HSE06 gives vanadium at a substitutional site in diamond cubic Si (Fd$\bar{3}$m, no. 227) (charge -1, spin 1, about Td symmetry, nucleus: Si with 4 Si at 2.34 to 2.36 Å, 3.88 Å from the atom with the most spin, mean of 12 alike) (remark: the isotropic part lacks core polarization) a ²⁹Si principal hyperfine coupling constant (smallest in magnitude) of -8.52 MHz, a median-magnitude eigenvalue of A(²⁹Si) of -8.65 MHz and a ²⁹Si principal hyperfine coupling constant of largest magnitude of -9.85 MHz.
HSE06 predicts that the hydrogen-germanium pair (H$_\text{i}$–Ge$_\text{Si}$) in 4H-SiC (P6$_3$mc, no. 186) (4H polytype, charge 0, spin 1/2, on the quasi-cubic site of Si, about Cs symmetry, nucleus: Si with 4 C at 1.87 to 1.89 Å, 3.97 Å from the atom with the most spin, mean of 2 alike) (remark: this charge is never the stable one; the isotropic part lacks core polarization) has a ²⁹Si principal hyperfine coupling constant (smallest in magnitude) of -26.5 MHz, a median-magnitude eigenvalue of A(²⁹Si) of -26.7 MHz and a ²⁹Si principal hyperfine coupling constant of largest magnitude of -36.0 MHz.